First-principles data

reaction of OH⁻ with the SiGe oxide model cluster Ge(OH)3-OSiH3 in water that breaks the Ge–O bond, no added explicit water, 1 mol L⁻¹ etchant, associative reaction path / ωB97M-V/SMD//B3LYP-D4 (remark: this method missed its lab check; with so few waters the separated reactants lie too high, so the etchant seems too reactive) / electronic energy ΔE of the prereaction complex referenced to the free reactants: -89.8 kJ/mol / TS1 electronic energy relative to infinitely separated reactants (Ge-O bond forming, H transferring): -50.2 kJ/mol / electronic energy of the adduct intermediate relative to the separated reactants: -126.7 kJ/mol / ΔE(TS2, Ge–O cleavage) relative to separated reactants: -85.2 kJ/mol / product complex (PC) electronic energy relative to infinitely separated reactants: -91.4 kJ/mol
V_O near the a-SiO2/1L-MoS2 interface, 4.5 Å into the amorphous SiO2 from interface 1, total charge 0, reaction: Si-Si + H2 → Si-H + H-Si / r2SCAN+rVV10 + transition-state theory with a kT/h prefactor (remark: one path at one site in one model; may include a change elsewhere in the stack; not checked against measurements) / decadic logarithm of the forward rate constant in 1/s, corrected for zero-point energy, at 125 °C: -20.9 / decadic logarithm of the forward rate constant in 1/s, corrected for zero-point energy, at 400 °C: -6.9 / log10 of the ZPE-corrected reverse rate constant in s⁻¹ at 125 °C: -20.5 / log10 of the ZPE-corrected reverse rate constant in s⁻¹ at 400 °C: -6.6
amorphous InGaZnO4 with 6.9 OH per nm², band of the Hf-Cl stretch of Cl bonded to Hf (mixed with the motion of the slab's own bonds; one mode per cell) at the reacting site before the step O-HfCl3* + H2O → O-HfCl2(OH)* + HCl (earlier: HfCl4 binds at O-H and loses Cl as HCl), 1.2 nm² cell / rev-vdW-DF2 (remark: not checked against measurements; one small patch, and a learned potential made the glass; other bonds also changed, which the equation doesn't show; less sure, as it couples to atoms that were held) / IR intensity per cell with the field normal to the surface: 49 km/mol
amorphous indium-gallium oxide (1:1 In:Ga), Ga atom (bonded to 4 O; 3.95 Å from the defect) at an O vacancy holding one H (charge -1; as H on metal; the missing O was bonded to 2 In and 1 Ga; nearest metals Ga at 1.9 Å, In at 2.3 Å, In at 2.5 Å, In at 3.6 Å and Ga at 3.7 Å) / r2SCAN (remark: such values missed their lab check; a learned potential made the glass; it may ionize in a larger cell; metals trap two of the electrons, and in HSE06 such forms are almost never as stable as charge +1) / ⁷¹Ga quadrupole coupling constant (C_Q): -20.5 MHz / ηQ: 0.56